tetragonal SrZrPt2(1 1 0) surface in #123, film thickness 4.8 Å / hybrid DFT (HSE06) / computed energy band gap: 0.00 eV
monoclinic TiVO4(0 1 0) surface in #11, film thickness 7.3 Å / hybrid DFT (HSE06) / maximum spin magnetic moment on a single atom: 1.510 Bohr magnetons
monoclinic HfRuCo2B in #10, ruthenium-site iridium, 1 of 6 replaced / DFT (PBEsol) / energy of substitution: -0.33 eV
CaPt2In7 in I4/mmm, neutral In vacancy (12-fold site), 30-atom cell, from the pure elements / SOGGA (remark: doubtful: it includes the strain energy of another functional's geometry) / energy of formation: 1.45 eV